Calculated properties

Tl₂ClBr (Imma) by HSE06@PBE -> calculated E_gap 2.48 eV
lead titanium zirconium sulfide (PbTi₂ZrS₆) (P4/mmm) by SevenNet-0 (machine-learned potential) (remark: doubtful: it relaxed to a cell whose proportions differ from the given one's by over 8%) -> bulk elastic modulus 85 GPa